With r2SCAN+rVV10, we obtain for the band of the Si-O stretch of OH bonded to Si (mixed with the bend of OH bonded to Si; motion of the slab's own bonds; the higher in wavenumber of 2 such; one mode per cell) at the reacting site before the step Zr-O-H* + Hf(NMe2)4 → Zr-O-Hf(NMe2)3* + HNMe2 (earlier: ZrCl4 binds at O-H and loses Cl as HCl, then H2O replaces the grafted group's Cl with OH, releasing HCl (three times)) on (101) surface of α-cristobalite SiO2 with 4.9 Q³ silanols/nm² (1.6 nm² cell) (remark: not checked against measurements) an infrared intensity (per cell, field normal to the surface) of 18 km/mol.